According to TASK, extra O atom at an interstitial site near the amorphous Al₂O₃/amorphous SiO₂ interface (depth of 2.0 Å in amorphous Al₂O₃ from interface 1, 3 Al neighbor(s) in charge state +2, 4 Al neighbor(s) in charge state -2) (remark: one site in one model; the glass itself may hold the carrier; includes a wider rearrangement of the stack; the defect moves or rebonds away from this site; not converged with the cell's size; an unsure charge correction; the same calculation in HSE06 missed its lab check) has an ε(+1/-2) − E_VBM, a-Al₂O₃ of 0.08 eV. According to HSE06, the oxygen vacancy (V_O) close to the interface of indium-terminated InP(001) with Al₂O₃ (5.8 Å into the amorphous Al2O3 from interface 1, the upper cation-terminated (001) face of InP against Al2O3, at a site bonded to 3 Al) (remark: one site in one model; one charge is only metastable; a nearby site is lower; a lower state of another sort isn't counted; not converged with the cell's size; a lower structure may be missing; this method missed its lab check) has an ε(+2/0) − E_VBM, a-Al₂O₃ of 3.64 eV and a conduction band minimum of amorphous Al₂O₃ minus the (+2/0) charge transition level of 1.80 eV. At the HSE06 level, the C interstitial near the Al₂O₃/4H-SiC(0001) interface (1.7 Å inside the a-Al₂O₃ layer, measured from interface 2 with the C-face (000-1) of 4H-SiC, charge 0: bonded to 1 Al + 2 O, charge -4: bonded to 2 Al + 1 O) (remark: one site in one model; includes a wider rearrangement of the stack; its rebonding leaves an atom further out short of a bond; involves a charge that breaks a bond of the interface's own; the defect moves or rebonds away from this site; not converged with the cell's size; this method missed its lab check) shows an ε(-1/-2) − E_VBM, a-Al₂O₃ of 3.42 eV and a conduction band minimum of amorphous Al₂O₃ minus the (-1/-2) charge transition level of 2.01 eV.